Simulation summary

formula	space group	case	method	ΔE_f [eV atom⁻¹]
BaCa2Ta3O9	P-3m1	-	SevenNet-l3i5 (machine-learned potential)	-2.8
Zr2SSe2Te	Pm	sheet, 1 layer	PBE+D3(BJ)	-1.2
YBiO2Cl2	-	2D sheet	MACE-MPA-0 (machine-learned potential)	-2.3
LiBaB3S6	Cc	-	PBE	-0.9